First-principles data

mBEEF predicts that the (100) surface plane of NiAl2 (No. 139) (8.0 Å film) (remark: doubtful: it includes the strain energy of another functional's geometry) has a surface energy σ of 1.65 J m-2.
r²SCAN predicts that the (11-20) surface plane of PtPd (No. 187) (9.5 Å film) has a surface energy σ of 1.90 J m-2.
GGA-PBEsol gives NbPtCuNi3 (No. 160) a formation enthalpy of -0.34 eV/atom.
r²SCAN predicts that the (001) surface plane of Cs2AgCl (No. 63) (4.9 Å film) has a surface energy σ of 0.18 J m-2.
LDA predicts that a (110) slab of Al2SbBi (about 9 Å thick, with As for the outermost Bi) has a CBM depth below vacuum of 4.40 eV.
HISS predicts that the (110) surface plane of BaAg2SiSe2Te2 (No. 42) (10.9 Å film) has a calculated minimum vertical band gap of 2.305 eV.
r²SCAN+SOC gives the (110) surface plane of PbNbF6 (No. 225) (9.4 Å film) (remark: doubtful: this method may have relaxed the cell to another structure than the given one) a surface energy σ of 0.11 J m-2.
HSE gives the (100) surface of In3P2As (Pmn21) (10.5 Å film) a calculated minimum vertical band gap of 1.616 eV.